[DFT-HSE06] monoclinic O₆SbScSr₂: lattice contribution to the thermal conductivity at 300 K, maximum over all directions (Boltzmann transport, HSE06) = 3.83 W m-1 K-1
[Meep, on r2SCAN] Ag₄CdGd (F4̄3m, No. 216): WGP extinction ratio at 365 nm = 22.5 dB, pass-axis transmittance of the wire grid at 365 nm = 67 %
[DFT-r2SCAN] AsInTe₃ (P2₁/m, No. 11), (001) face: ionization energy = 5.3 eV
[DFT-r2SCAN] fluorite-type Ga₂Pt (Fm3̄m, No. 225), (331) face: surface energy σ = 1.1 J m-2
[DFT-r2SCAN] Mn₂Ni (I4/mmm, No. 139): formation energy = -0.2 eV per atom
[r2SCAN, from the Fermi surface] Cu₃Sc (Pmmn, No. 59): mean intraband plasma frequency = 4.83 eV
[DFT-HSE06] alpha-La₂O₆W: calculated electronic band gap = 4.4 eV
[DFT-r2SCAN] Ag₃Pt (Pm3̄m, No. 221), (111) face: surface energy σ = 1.1 J m-2